Formula & Space group & System & Method & Remark & Result \\
\hline
BaBiSr & #44 & (010) slab, 10.6 Å thick & DFT (PBE) & - & mean distance to the closest neighbouring atom 3.486 Å; vertical distance between the film's topmost and bottommost nuclei 9.631 Å; shortest interatomic distance 3.295 Å \\
CrMo$_{2}$N$_{4}$W & #164 & (11-20) slab, 7.0 Å thick & r2SCAN meta-GGA & doubtful & calculated energy band gap 0.00 eV \\
CSZr$_{2}$ MAX phase & - & N-for-C substitution, substituted fraction x = 1/8 & DFT-LDA & - & average DOS within approximately ±0.4 eV of the Fermi level 0.247 states/eV per atom \\
CuO$_{3}$Si & #51 & sheet, 1 ML & DFT-LDA & not the ground state & magnetization M 0.20 Bohr magnetons per atom \\
Se$_{8}$TaTi$_{3}$ & #164 & neutral Ti vacancy defect (site 2 of 2), 36-atom supercell & optB88-vdW & - & average DOS within approximately ±0.4 eV of the Fermi level 0.502 states/eV per atom \\
SrF2 & - & (110) film, about 8 Å thick, with Pb for the outermost Sr & HSE06@PBE & - & ionization energy 7.21 eV \\
CN$_{2}$Ta$_{2}$V & #38 & (010) slab, 8.9 Å thick & DFT-LDA & - & mean distance to the closest neighbouring atom 1.941 Å; vertical distance between the film's topmost and bottommost nuclei 7.624 Å; shortest interatomic distance 1.824 Å \\
C & - & sheet & r2SCAN meta-GGA & - & work function Φ 4.26 eV \\
GaIn$_{3}$P$_{3}$Sb & #160 & - & DFT-LDA & - & volume per atom 25.5 Å3/atom \\
SrPd2As2 & I4/mmm & (100) surface, 6.5 Å film & DFT-LDA & doubtful: it includes the strain energy of another functional's geometry & E$_{surf}$ 1.01 J/m^2 \\
C$_{3}$Nb$_{2}$Ti & #12 & Si-for-C substitution (site 1 of 2), substituted fraction x = 1/15 & PET-OMat-S (machine-learned potential) & - & energy of substitution 2.59 eV \\
CrB-type CaSi & - & (001) slab, 3.9 Å thick & revPBE+D3(BJ) & - & work function Φ 2.62 eV \\
Pb$_{2}$S$_{2}$SeSn & #8 & - & DFT (PBE) & - & lowest zone-center optical phonon frequency (negative if imaginary) 41.47 1/cm \\
BiSb$_{5}$Te$_{9}$ & #8 & - & r2SCAN+D3(BJ) & - & volume per atom 33.1 Å3/atom \\
AlBa$_{2}$Sb & #38 & - & DFT (PBE) & - & volume per atom 37.9 Å3/atom \\
Al$_{2}$CuRh & #123 & neutral Al vacancy defect, 32-atom host supercell, chemical potentials taken from the elemental phases & DFT (PBE) & - & energy of formation 1.71 eV \\
GaGeO$_{7}$ScSi & #1 & - & DFT (PBEsol) & - & arithmetic mean of the Voigt and Reuss shear moduli 62.53 GPa; modulus of elasticity (Hill average) 164.4 GPa; maximum zone-centre vibrational frequency of the computational cell 1045 1/cm; Poisson's ratio (Hill) 0.315; longitudinal sound velocity v$_{l}$ (polycrystalline) 7.272 km/s; isotropic aggregate V$_{S}$ 3.780 km/s \\
CrMnSb$_{2}$ & #58 & - & r2SCAN meta-GGA & - & average DOS within approximately ±0.4 eV of the Fermi level 0.415 states/eV per atom; maximum local spin moment 3.554 μ_B \\
Ag2PdO2 & Immm & (100) surface, 10.7 Å film & r2SCAN meta-GGA & - & mean distance to the closest neighbouring atom 2.131 Å; vertical distance between the film's topmost and bottommost nuclei 8.915 Å; shortest interatomic distance 1.991 Å \\
Bi4Sb2STe8 & C2/m & sheet, 1 layer & HSE06 hybrid DFT & - & ionization energy 5.50 eV \\
Cd$_{4}$PbS$_{5}$ & #12 & neutral S vacancy defect (next to 6 Cd), 30-atom host supercell, chemical potentials taken from the elemental phases & r2SCAN+rVV10 & - & energy of formation 3.55 eV \\
Ga$_{2}$In$_{2}$SeTe$_{3}$ & - & sheet & DFT-LDA & doubtful: it includes the strain energy of another functional's geometry & mixing enthalpy ΔH$_{mix}$ with respect to InGaSe$_{2}$ and InGaTe$_{2}$ in the same 2D structure -2.939 meV/atom \\
B20 MnSi & - & (001) slab, 6.7 Å thick & DFT (PBEsol) & - & average DOS within approximately ±0.2 eV of the Fermi level 0.602 states/eV per atom; spin polarization P close to the Fermi level -38.01 %; maximum local spin moment 2.699 μ_B \\
Ir$_{3}$RuSi$_{8}$ & #65 & - & DFT (PBEsol) & - & heat of formation -0.50 eV atom⁻¹ \\
AsGa$_{3}$In$_{3}$P$_{2}$Sb$_{3}$ & #6 & - & mBJ & - & electron effective mass 0.08 m_0 \\
C$_{5}$Hf$_{8}$ & #166 & - & DFT-LDA & - & average DOS within approximately ±0.4 eV of the Fermi level 0.408 states/eV per atom \\
ZrPtGe & F-43m & Ti substituting for Zr, 1 in 8 & DFT (PBEsol) & - & unit-cell edge length a 6.108 Å; mean distance between the dopant and its 4 nearest neighbours 2.579 Å; atomic volume change ΔΩ/Ω$_{0}$ -1.229 % \\
ordered Sn$_{0.5}$Ge$_{0.25}$Si$_{0.25}$ & #156 & - & DFT-LDA & - & average DOS within approximately ±0.4 eV of the Fermi level 0.253 states/eV per atom \\
NbTiN2 & P3m1 & (11-20) surface, 4.8 Å film & DFT (PBE) & - & work function Φ 3.45 eV \\
Al$_{3}$AsSb$_{2}$ & #115 & neutral As vacancy defect, 24-atom host supercell, chemical potentials taken from the elemental phases & MACE-MPA-0 (machine-learned potential) & - & energy of formation 3.02 eV \\
Te$_{2}$W & - & Sb-for-Te substitution in a sheet, +1% in-plane biaxial strain, 12.5% Sb doping & DFT-LDA & doubtful & work function Φ 4.94 eV \\
Ti2ReRu & Fm-3m & (110) surface, 6.6 Å film & DFT (PBE) & - & mean distance to the closest neighbouring atom 2.634 Å; vertical distance between the film's topmost and bottommost nuclei 4.306 Å; shortest interatomic distance 2.612 Å \\